r2SCAN run on beta-diboron trioxide in Cmc2_1, gap: HSE06, wavelength: 589, thickness: 500 finished: calculated Kane energy of the transition across the least direct gap = 3.02 eV
r2SCAN run on beryllium indium fluoride BeIn2F4 in Pnma finished: calculated Kane energy of the transition across the least direct gap = 0.19 eV
r2SCAN+rVV10 run on LiCaTeI in P4/mmm finished: calculated Kane energy of the transition across the least direct gap = 3.56 eV
r2SCAN+rVV10 run on Sn2Sb2Te5 in P-3m1 finished: calculated Kane energy of the transition across the least direct gap = 0.57 eV, calculated height of the onset of absorption above the band gap = 0.14 eV